| Crystal | Symmetry | Case | Functional | Remark | Result |
|---|---|---|---|---|---|
| NV$_{4}$ | #221 | - | HSE | - | density of states within about 0.4 eV of the Fermi level 0.749 states/eV per atom; elastic constant C11 120.3 GPa; elastic constant C12 334.8 GPa; elastic constant C44 -269.1 GPa |
| C$_{2}$GaNiV$_{4}$ | #187 | - | r2SCAN+rVV10 | - | density of states within about 0.4 eV of the Fermi level 0.587 states/eV per atom |
| CHf$_{2}$N$_{2}$Zr | #12 | substitutional H impurity at the N site, 1 in 10 | r2SCAN+rVV10 | - | density of states within about 0.4 eV of the Fermi level 0.269 states/eV per atom |
| GaGe$_{2}$Pd$_{8}$ | #71 | - | r2SCAN+rVV10 | - | density of states within about 0.4 eV of the Fermi level 0.328 states/eV per atom |
| infinite-layer CuO$_{2}$Sr | - | substitutional Si impurity at the Cu site, 1 in 8 | GAM | - | density of states within about 0.4 eV of the Fermi level 0.306 states/eV per atom |
| OSc$_{6}$Sn$_{2}$ | #225 | neutral Sc vacancy, 36-atom cell | r²SCAN | - | density of states within about 0.4 eV of the Fermi level 1.091 states/eV per atom |
| In$_{2}$Mg$_{5}$Zn | #12 | - | r²SCAN | - | density of states within about 0.4 eV of the Fermi level 0.361 states/eV per atom |
| Ba$_{2}$Ir$_{3}$O$_{8}$ | #12 | neutral Ba vacancy, 26-atom cell | HSE | doubtful: the average over energy may be far from the value at the Fermi level itself, and can even change the other way | density of states within about 0.4 eV of the Fermi level 0.230 states/eV per atom |
| RbMoBr6 | R-3m | - | BEEF-vdW | - | density of states within about 0.4 eV of the Fermi level 0.492 states/eV per atom; spin polarisation near the Fermi level 87.08 %; largest spin moment on one atom 0.950 μB |
| B2 CuPd | #221 | substitutional Na impurity at the Pd site, 1 in 16 | HSE | doubtful: the average over energy may be far from the value at the Fermi level itself, and can even change the other way | density of states within about 0.4 eV of the Fermi level 0.221 states/eV per atom |
| Al$_{4}$Ni$_{3}$Pt | #139 | neutral Ni antisite on the Pt site, 32-atom cell | mBEEF | - | density of states within about 0.4 eV of the Fermi level 0.410 states/eV per atom |
| GaGeN$_{2}$Ti$_{4}$ | #187 | substitutional Sn impurity at the Ga site, 1 in 4 | HSE | - | density of states within about 0.4 eV of the Fermi level 0.367 states/eV per atom |
| GeMoNb$_{2}$Si | #26 | - | AM05 | - | density of states within about 0.4 eV of the Fermi level 0.637 states/eV per atom; energy of mixing from Nb2MoSi2 and Nb2MoGe2 in the P4/mbm structure 1.014 meV/atom |
| Nb6O | C2/m | N substituting for O, 1 in 4 | HSE | - | density of states within about 0.4 eV of the Fermi level 0.528 states/eV per atom |
| GeMn$_{2}$ | #139 | - | OFR2 | - | density of states within about 0.4 eV of the Fermi level 0.835 states/eV per atom; spin polarisation near the Fermi level 23.69 %; largest spin moment on one atom 2.884 μB |
| Bi$_{3}$S$_{6}$Si | #36 | substitutional Sb impurity at the Si site, 1 in 4 | r²SCAN | - | density of states within about 0.4 eV of the Fermi level 0.086 states/eV per atom |
| Nb$_{3}$O$_{10}$Sr$_{4}$ | #139 | substitutional Y impurity at the Sr site (9-fold site), 1 in 8 | HSE12s | - | density of states within about 0.4 eV of the Fermi level 0.232 states/eV per atom |
| MgSn$_{9}$Y$_{2}$ | #123 | neutral H at an interstitial site, 24-atom cell | r2SCAN+D3(BJ)-ATM | - | density of states within about 0.4 eV of the Fermi level 0.437 states/eV per atom |
| Co$_{3}$MoRh$_{3}$Ta | #187 | - | r²SCAN | - | density of states within about 0.4 eV of the Fermi level 0.686 states/eV per atom; spin polarisation near the Fermi level -26.41 %; largest spin moment on one atom 1.361 μB |
| HfTa4Nb2C7 | P-1 | neutral H interstitial, 28-atom cell | MGGAC | - | density of states within about 0.4 eV of the Fermi level 0.260 states/eV per atom |
| CGe$_{4}$Si | #119 | - | PBEsol+D3(BJ) | - | density of states within about 0.4 eV of the Fermi level 0.110 states/eV per atom |
| MoNb$_{14}$Rh | #123 | - | WC | - | density of states within about 0.4 eV of the Fermi level 1.062 states/eV per atom |
| CFe$_{3}$Mg | #166 | substitutional P impurity at the C site, 1 in 7 | vdW-DF2 | - | density of states within about 0.4 eV of the Fermi level 0.881 states/eV per atom; spin polarisation near the Fermi level -39.63 %; net spin moment of the cell 26.81 μB; largest spin moment on one atom 1.418 μB |
| GeSe$_{3}$Te$_{3}$Y$_{8}$ | #166 | - | GGA-PBEsol | - | density of states within about 0.4 eV of the Fermi level 0.450 states/eV per atom |